At the PBEsol on HSE06 geometries level, the point defect K_Al in 2H-aluminium nitride (charge -1, spin 1/2, about Cs symmetry, nucleus: Al with 4 N at 1.87 to 1.90 Å, 4.48 Å from the atom with the most spin, mean of 2 alike) (remark: the isotropic part lacks core polarization) shows an isotropic component of the aluminum-27 hyperfine interaction of 1.60 MHz and a ²⁷Al dipolar hyperfine coupling b (A∥ = a_iso + 2b) of 1.69 MHz.
At the HSE06 level, a La_Al-La_Al pair in α-aluminum(III) oxide (R-3c) (charge -1, spin 1/2, about C1 symmetry, nucleus: Al with 6 O at 1.80 to 2.06 Å, 3.39 Å from the atom with the most spin) (remark: the isotropic part lacks core polarization) shows an isotropic component of the aluminum-27 hyperfine interaction of 35.8 MHz and a ²⁷Al dipolar hyperfine coupling b (A∥ = a_iso + 2b) of 1.26 MHz.